Calculated properties

| Crystal | System | Method | Remark | Result |
|---|---|---|---|---|
| uncoated RuAl(110) substrate | ordered monolayer of the amine C18H39N (R-NH2 → RNH2*, R = octadecyl), Γ = 3.99 molecules nm⁻², 1/cell | optB88-vdW on rev-vdW-DF2 geometries | not checked against measurements; r2SCAN+rVV10's magnetism here may be an artefact | reaction energy per molecule relative to the uncoated surface and gas-phase molecules (negative = favorable) -3.11 eV |
| amorphous InGaZnO4 | O atom (bonded to 1 In, 1 Ga and 2 Zn; 2.69 Å from the defect) at an O vacancy with one H 2.3 Å away (charge -1; as H on metal; the missing O was bonded to 1 In and 2 Ga; the metals nearest to the vacant site are Ga at 1.5 Å, Zn at 1.6 Å, Zn at 2.3 Å, Ga at 2.5 Å and Ga at 3.0 Å) | LAK on r²SCAN geometries | such values missed their lab check; a learned potential made the glass; metals trap two of the electrons, and in HSE06 such forms are almost never as stable as charge +1 | ¹⁷O C_Q -2.33 MHz |